Simulation summary

SrCu4Sn (F-43m) / r2SCAN shifted to the HSE06 gap / α at 589 nm (direct transitions only) 120 per μm / maximum theoretical PV efficiency for a 0.5-micrometer-thick absorber (direct absorption only) 5.3 %
rock-salt indium(III) nitride / r2SCAN shifted to the HSE06 gap / α at 589 nm (direct transitions only) 4.0 per μm / maximum theoretical PV efficiency for a 0.5-micrometer-thick absorber (direct absorption only) 10.8 %
Ba4GeAs4 (P-43n) / r2SCAN+rVV10 shifted to the HSE06 gap / α at 589 nm (direct transitions only) 16 per μm / maximum theoretical PV efficiency for a 0.5-micrometer-thick absorber (direct absorption only) 30.4 %
La4Ir6O19 (I23) / r2SCAN shifted to the HSE06 gap / α at 589 nm (direct transitions only) 34 per μm / maximum theoretical PV efficiency for a 0.5-micrometer-thick absorber (direct absorption only) 24.8 %
Tl2MnCl6 (Fm-3m) / r2SCAN+U+rVV10 shifted to the HSE06 gap / α at 589 nm (direct transitions only) 0.92 per μm / maximum theoretical PV efficiency for a 0.5-micrometer-thick absorber (direct absorption only) 15.5 %
BiRhSe (P2_13) / r2SCAN shifted to the HSE06 gap / α at 589 nm (direct transitions only) 73 per μm / maximum theoretical PV efficiency for a 0.5-micrometer-thick absorber (direct absorption only) 18.2 %
TiIrCuSn (F-43m) / r2SCAN shifted to the HSE06 gap / α at 589 nm (direct transitions only) 94 per μm / maximum theoretical PV efficiency for a 0.5-micrometer-thick absorber (direct absorption only) 14.3 %
MgCr2Te4 (Fd-3m) / r2SCAN+rVV10 shifted to the HSE06 gap / α at 589 nm (direct transitions only) 28 per μm / maximum theoretical PV efficiency for a 0.5-micrometer-thick absorber (direct absorption only) 10.1 %
Fr2AgAsI6 (Fm-3m) / r2SCAN shifted to the HSE06 gap + spin-orbit coupling / α at 589 nm (direct transitions only) 25 per μm / maximum theoretical PV efficiency for a 0.5-micrometer-thick absorber (direct absorption only) 11.1 %
zinc-blende GeSi (F-43m) / r2SCAN shifted to the HSE06 gap / α at 589 nm (direct transitions only) 0.00 per μm / maximum theoretical PV efficiency for a 0.5-micrometer-thick absorber (direct absorption only) 3.4 %
lead(IV) sulfide (Pa-3) / r2SCAN+rVV10 shifted to the HSE06 gap / α at 589 nm (direct transitions only) 13 per μm / maximum theoretical PV efficiency for a 0.5-micrometer-thick absorber (direct absorption only) 18.6 %
BeCr2S4 (Fd-3m) / r2SCAN shifted to the HSE06 gap / α at 589 nm (direct transitions only) 0.00 per μm / maximum theoretical PV efficiency for a 0.5-micrometer-thick absorber (direct absorption only) 12.0 %
NaAu3TiSe4 (P-43m) / r2SCAN+rVV10 shifted to the HSE06 gap / α at 589 nm (direct transitions only) 6.7 per μm / maximum theoretical PV efficiency for a 0.5-micrometer-thick absorber (direct absorption only) 18.3 %
SrCaAuBi (F-43m) / r2SCAN+rVV10 shifted to the HSE06 gap / α at 589 nm (direct transitions only) 74 per μm / maximum theoretical PV efficiency for a 0.5-micrometer-thick absorber (direct absorption only) 10.5 %
Ba2AlUS6 (Fm-3m) / r2SCAN shifted to the HSE06 gap / α at 589 nm (direct transitions only) 0.94 per μm / maximum theoretical PV efficiency for a 0.5-micrometer-thick absorber (direct absorption only) 16.1 %
Cs2TlIrBr6 (Fm-3m) / r2SCAN shifted to the HSE06 gap + spin-orbit coupling / α at 589 nm (direct transitions only) 0.00 per μm / maximum theoretical PV efficiency for a 0.5-micrometer-thick absorber (direct absorption only) 8.5 %
ReTeS (F-43m) / r2SCAN shifted to the HSE06 gap / α at 589 nm (direct transitions only) 23 per μm / maximum theoretical PV efficiency for a 0.5-micrometer-thick absorber (direct absorption only) 10.9 %
Rb4NaPu3O12 (Im-3m) / r2SCAN shifted to the HSE06 gap / α at 589 nm (direct transitions only) 0.00 per μm / maximum theoretical PV efficiency for a 0.5-micrometer-thick absorber (direct absorption only) 9.6 %
half-Heusler GdNiBi / r2SCAN shifted to the HSE06 gap / α at 589 nm (direct transitions only) 53 per μm / maximum theoretical PV efficiency for a 0.5-micrometer-thick absorber (direct absorption only) 4.1 %
Sr3LaBi3 (P2_13) / r2SCAN+rVV10 shifted to the HSE06 gap / α at 589 nm (direct transitions only) 37 per μm / maximum theoretical PV efficiency for a 0.5-micrometer-thick absorber (direct absorption only) 32.0 %
MgGaBi (F-43m) / r2SCAN+rVV10 shifted to the HSE06 gap (remark: The value of refractive_index_at_long_wavelengths lies beyond what a crystal can have, so it's doubtful) / α at 589 nm (direct transitions only) 130 per μm / maximum theoretical PV efficiency for a 0.5-micrometer-thick absorber (direct absorption only) 9.9 %
HfPtSi (F-43m) / r2SCAN shifted to the HSE06 gap / α at 589 nm (direct transitions only) 0.00 per μm / maximum theoretical PV efficiency for a 0.5-micrometer-thick absorber (direct absorption only) 3.7 %
AuGaCr4S8 (F-43m) / r2SCAN shifted to the HSE06 gap / α at 589 nm (direct transitions only) 4.8 per μm / maximum theoretical PV efficiency for a 0.5-micrometer-thick absorber (direct absorption only) 26.9 %
full-Heusler Ba2HgSn / r2SCAN shifted to the HSE06 gap / α at 589 nm (direct transitions only) 80 per μm / maximum theoretical PV efficiency for a 0.5-micrometer-thick absorber (direct absorption only) 3.2 %
Ra2UHfO6 (Fm-3m) / r2SCAN+U shifted to the HSE06 gap / α at 589 nm (direct transitions only) 0.00 per μm / maximum theoretical PV efficiency for a 0.5-micrometer-thick absorber (direct absorption only) 6.3 %
Rb2AgPBr6 (Fm-3m) / r2SCAN+rVV10 shifted to the HSE06 gap / α at 589 nm (direct transitions only) 0.00 per μm / maximum theoretical PV efficiency for a 0.5-micrometer-thick absorber (direct absorption only) 5.3 %
La3Cu3As4 (I-43d) / r2SCAN shifted to the HSE06 gap / α at 589 nm (direct transitions only) 45 per μm / maximum theoretical PV efficiency for a 0.5-micrometer-thick absorber (direct absorption only) 25.7 %
Ca2AuAs (Fm-3m) / r2SCAN shifted to the HSE06 gap / α at 589 nm (direct transitions only) 62 per μm / maximum theoretical PV efficiency for a 0.5-micrometer-thick absorber (direct absorption only) 8.6 %
TaRhGe (F-43m) / r2SCAN shifted to the HSE06 gap / α at 589 nm (direct transitions only) 0.00 per μm / maximum theoretical PV efficiency for a 0.5-micrometer-thick absorber (direct absorption only) 12.5 %
Tm2CdS4 (Fd-3m) / r2SCAN shifted to the HSE06 gap / α at 589 nm (direct transitions only) 0.00 per μm / maximum theoretical PV efficiency for a 0.5-micrometer-thick absorber (direct absorption only) 12.0 %
Rb4PbU3S12 (Im-3m) / r2SCAN+rVV10 shifted to the HSE06 gap / α at 589 nm (direct transitions only) 31 per μm / maximum theoretical PV efficiency for a 0.5-micrometer-thick absorber (direct absorption only) 32.9 %
Mg6Bi2PN (Fm-3m) / r2SCAN shifted to the HSE06 gap + spin-orbit coupling / α at 589 nm (direct transitions only) 27 per μm / maximum theoretical PV efficiency for a 0.5-micrometer-thick absorber (direct absorption only) 18.6 %